First-principles data

We ran r2SCAN+rVV10 on the cubic LiCl (100)/cubic CaO (100) interface and found that its work of separation is 0.344 J m-2, its shortest interatomic distance across the interface is 1.92 angstrom and its potential step due to the interface dipole is 0.995 eV.
When the zircon-type TbAsO4 (110)/monoclinic La2Si2O7 (001) interface is calculated with r2SCAN+rVV10, the work of separation is 0.993 J m-2, the shortest interatomic distance across the interface is 2.22 angstrom and the potential step due to the interface dipole is 0.215 eV.
When P63mc CdBr2(0001) [4H polytype] on F-43m GaAs(111)B is calculated with r2SCAN+rVV10, the work of separation is 0.219 J m-2, the shortest interatomic distance across the interface is 2.72 angstrom and the potential step due to the interface dipole is -0.719 eV.
When the hexagonal Mg (10-11)/cubic CaO (100) interface is calculated with r2SCAN+rVV10 (remark: this method failed a lab check: work of separation), the work of separation is 0.575 J m-2.
We ran r2SCAN+rVV10 on Fm-3m BaF2(110) on Pbcn MgTe2O5(001) and found that its work of separation is 0.421 J m-2, its shortest interatomic distance across the interface is 2.37 angstrom and its potential step due to the interface dipole is -0.338 eV.
When the orthorhombic BaAg2 (011)/orthorhombic PtGe2 (010) interface is calculated with r2SCAN+rVV10, the work of separation is 1.54 J m-2, the shortest interatomic distance across the interface is 2.66 angstrom and the V_CPD is -2.37 eV.
We ran r2SCAN+rVV10 on the orthorhombic Cs2S3 (110)/trigonal La2O2S (0001) interface and found that its work of separation is 0.376 J m-2, its shortest interatomic distance across the interface is 2.65 angstrom and its potential step due to the interface dipole is -0.751 eV.
We ran r2SCAN+rVV10 on Fm-3m CaS(100) on Pm-3m ScF3(100) and found that its work of separation is 0.868 J m-2, its shortest interatomic distance across the interface is 2.22 angstrom and its potential step due to the interface dipole is -2.08 eV.
We ran r2SCAN+rVV10 on P63mc ZnO(10-10) on 4H SiC(11-20) and found that its work of separation is 2.80 J m-2, its shortest interatomic distance across the interface is 1.70 angstrom and its potential step due to the interface dipole is -1.37 eV.
We ran r2SCAN+rVV10 on the tetragonal ZrO2 (001)/orthorhombic Ta3I7 (001) interface and found that its work of separation is 0.183 J m-2, its shortest interatomic distance across the interface is 3.18 angstrom and its potential step due to the interface dipole is 0.508 eV.
We ran r2SCAN+rVV10 on the B1 NaI (100)/orthorhombic Si2CN4 (100) interface and found that its work of separation is 0.466 J m-2, its shortest interatomic distance across the interface is 2.34 angstrom and its potential step due to the interface dipole is -0.987 eV.
When the fcc Cu (100)/orthorhombic Pd7Se4 (010) interface is calculated with r2SCAN+rVV10, the work of separation is 2.64 J m-2, the shortest interatomic distance across the interface is 2.48 angstrom and the V_CPD is -0.390 eV.
We ran r2SCAN+rVV10 on the tetragonal BiOCl (001)/zinc-blende ZnTe (100) interface and found that its work of separation is 0.201 J m-2, its shortest interatomic distance across the interface is 3.22 angstrom and its potential step due to the interface dipole is -0.353 eV.
We ran r2SCAN+rVV10 on the cubic Ir (111)/α-W (100) interface, coincidence cell 4 and found that its work of separation is 6.11 J m-2, its shortest interatomic distance across the interface is 2.55 angstrom and its V_CPD is 1.21 eV.
We ran r2SCAN+rVV10 on the hexagonal Ru (0001)/orthorhombic NiGe (001) interface, coincidence cell 2 and found that its work of separation is 3.34 J m-2, its shortest interatomic distance across the interface is 2.34 angstrom and its V_CPD is 0.612 eV.
When the rutile RuO2 (101)/tetragonal CoSn2 (110) interface is calculated with r2SCAN+rVV10, the work of separation is 1.92 J m-2, the shortest interatomic distance across the interface is 1.85 angstrom and the V_CPD is 0.881 eV.